Simulation summary

[PBE] TiNbRu2 (space group Fm-3m, No. 225), (110) slab, 8.8 Å thick film: calculated band gap = 0.0 eV
[LDA] HfTaSi (space group Fmmm, No. 69), (110) slab, 4.5 Å thick film: calculated band gap = 0.0 eV
[PET-OMAD-S (machine-learned potential)] orthorhombic MgSiN2 (space group Pna21, No. 33): volume = 11 Å³/atom
[PBE] TiW (space group Cmmm, No. 65), (100) slab, 6.3 Å thick film: work function = 3.7 eV
[PET-OMat-S+D3(BJ) (machine-learned potential)] Cd2Hg2SeTe3 (space group Cm, No. 8): energy of formation = -0.2 eV/atom
[PBEsol] CoPd (space group P63/mmc), (10-10) surface, 9.2 Å film: net moment = 1.1 μB/atom
[PBEsol] BiIn3O6 (space group R3, No. 146), neutral In monovacancy (V_In) (site 3 of 3), 30-atom host supercell: mean outward shift of the defect site's first shell of neighbours = 0.252 Å, largest shift of a host atom = 0.382 Å
[revPBE] Mg2CdZnS4 (space group R-3m), Cl substituting for S (next to 3 Cd and 3 Mg), 25% Cl (remark: doubtful): net spin moment of the cell = 0.250 μB, largest spin moment on one atom = 0.159 μB